{"formula": "half-Heusler NiMnSb(110) slab", "case": "10.3 Å film", "xc": "LDA", "density of states N(E) averaged over approximately E_F ± 0.2 eV [states/eV per atom]": 0.354, "spin polarization P close to the Fermi level [%]": 66.10, "maximum local spin moment [μ_B]": 4.140}
{"formula": "OsRhAl2", "sg": "Fm-3m", "case": "(110) surface, 16.9 Å film", "xc": "revPBE", "remark": "doubtful", "density of states N(E) averaged over approximately E_F ± 0.2 eV [states/eV per atom]": 0.444}
{"formula": "CaLaCd₂", "case": "thin (110)-oriented layer, about 11 Å thick, with Y for the outermost Ca", "xc": "PBEsol", "density of states N(E) averaged over approximately E_F ± 0.2 eV [states/eV per atom]": 1.008}
{"formula": "S-phase MgCuAl₂", "xc": "LDA", "density of states N(E) averaged over approximately E_F ± 0.2 eV [states/eV per atom]": 0.271}
{"formula": "FeNiF₄(010) slab", "sg": "Cmmm", "case": "6.7 Å film", "xc": "PBEsol", "density of states N(E) averaged over approximately E_F ± 0.2 eV [states/eV per atom]": 0.910, "spin polarization P close to the Fermi level [%]": -100, "maximum local spin moment [μ_B]": 3.801}
{"formula": "LaNi2Si2", "case": "(100) film, about 8 Å thick (on the ordered crystal's own axes), with Y for the outermost La", "xc": "PBEsol", "density of states N(E) averaged over approximately E_F ± 0.2 eV [states/eV per atom]": 0.678}
{"formula": "IrRh5", "sg": "C2/m", "case": "(100) surface, 6.6 Å film", "xc": "PBEsol", "density of states N(E) averaged over approximately E_F ± 0.2 eV [states/eV per atom]": 1.724}
{"formula": "Ta₂C(001) slab", "sg": "Pbcn", "case": "8.1 Å film", "xc": "PBEsol", "density of states N(E) averaged over approximately E_F ± 0.2 eV [states/eV per atom]": 0.755}
{"formula": "Co₂FeSi(110) slab", "sg": "Fm3̄m", "case": "7.8 Å film", "xc": "r2SCAN", "density of states N(E) averaged over approximately E_F ± 0.2 eV [states/eV per atom]": 0.440, "spin polarization P close to the Fermi level [%]": -17.65, "maximum local spin moment [μ_B]": 3.139}
{"formula": "L12 Pt₃Mn(111) slab", "sg": "Pm3̄m", "case": "9.1 Å film", "xc": "WC", "remark": "doubtful", "density of states N(E) averaged over approximately E_F ± 0.2 eV [states/eV per atom]": 1.003}
{"formula": "Sr2CuO3", "sg": "Immm", "case": "(001) surface, 6.3 Å film", "xc": "r2SCAN", "remark": "doubtful", "density of states N(E) averaged over approximately E_F ± 0.2 eV [states/eV per atom]": 0.111}
{"formula": "ZrTa₂C₃(001) slab", "sg": "I4/mmm", "case": "20.3 Å film", "xc": "PBEsol", "density of states N(E) averaged over approximately E_F ± 0.2 eV [states/eV per atom]": 0.342}
{"formula": "hcp Ru(0001) slab", "sg": "P6₃/mmc", "case": "8.6 Å film", "xc": "PBEsol+SOC", "density of states N(E) averaged over approximately E_F ± 0.2 eV [states/eV per atom]": 1.256}
{"formula": "MoSi₃C₄(112̄0) slab", "sg": "P3m1", "case": "7.7 Å film", "xc": "revPBE", "density of states N(E) averaged over approximately E_F ± 0.2 eV [states/eV per atom]": 0.303}
{"formula": "NiAgCu₂(100) slab", "sg": "I4̄m2", "case": "5.5 Å film", "xc": "LDA", "density of states N(E) averaged over approximately E_F ± 0.2 eV [states/eV per atom]": 0.766}
{"formula": "CoNiSi₂", "case": "thin (110)-oriented layer, about 9 Å thick ({110} on the underlying tetragonal axes), with Cu for the outermost Co", "xc": "r2SCAN", "density of states N(E) averaged over approximately E_F ± 0.2 eV [states/eV per atom]": 0.281}